Simulation summary

compound & space group & theory & result \\
\hline
VCoAl & Cmcm, #63 & r²SCAN & total magnetic moment per atom 0.0 μ_B/atom \\
KC3O3 & Fddd & r²SCAN & principal component of the electric field gradient at the potassium site -1.22 ×10²¹ V/m²; η$_{Q}$(K) 0.70; magnitude of e²qQ/h at the K site 1.77 MHz; highest NQR transition frequency for K 0.957 MHz \\
Ba$_{4}$P$_{2}$S & Fd-3m, #227 & r2SCAN+rVV10 & formation energy -1.5 eV per atom \\
HfPo & P6$_{3}$/mmc, #194 & r²SCAN & volume-normalised absorption cross-section of a small spherical particle in water over 400–700 nm 14 μm²/μm³; volume-normalised absorption cross-section of a small spherical particle in water over 700–1350 nm 4.5 μm²/μm³ \\
Cs3AuHF & P21/m & HSE & computed E$_{g}$^dir 3.11 eV; computed SOC-corrected band gap 3.04 eV; computed SOC-corrected minimum direct gap 3.05 eV \\
PdPtAgSn & F-43m & r²SCAN & atomic volume 17 Å^3/atom \\
Tl$_{2}$Ni$_{3}$Se$_{4}$ & Fmmm, #69 & r²SCAN & c-axis electron effective mass 0.30 m_e; electron effective mass along [100] 0.45 m_e; electron m* (∥ b) 0.93 m_e \\
Ba$_{5}$Re$_{3}$O$_{15}$(NO$_{3}$) & P6$_{3}$cm, #185 & r²SCAN & ⟨V$_{Bader}$⟩(Ba) 23.7 Å3; ⟨V$_{Bader}$⟩(Re) 10.4 Å3; ⟨V$_{Bader}$⟩(N) 6.3 Å3; ⟨V$_{Bader}$⟩(O) 14.9 Å3 \\
SrBi$_{2}$O$_{4}$ & I4$_{1}$, #80 & r²SCAN & formation energy -1.7 eV per atom \\
Ag$_{4}$GeTe$_{3}$ & Cc, #9 & r2SCAN+rVV10 & Pugh's ductility index (B/G) 3.49; speed of sound (longitudinal) 2.77 km/s; transverse speed of sound 1.26 km/s; mean sound speed 1.42 km/s; θ$_{D}$ 143 K; κ$_{L}$,min 0.34 W/(m K) \\
LaIrIn & P-62m, #189 & r²SCAN & λ$_{dip}$ (reflectance) 630 nm; reflectance at the local minimum of the reflection spectrum 44 % \\
HfCu$_{6}$Zn$_{6}$ & Immm, #71 & r²SCAN & width of the hyperbolic frequency range 0.00 eV; mean imaginary part of the interband dielectric function from 800 to 2500 nm 64 \\